Simulation summary

RPBE predicts that O at a vacancy of Ni near Ni on Al's site in Ni2Al3 [P-3m1] (replacing one 1a Al atom) (remark: not checked against measurements; it's magnetic in only some functionals) has a formation energy relative to that of off-center O on Al's site, at the 1a Al site of -1.19 eV.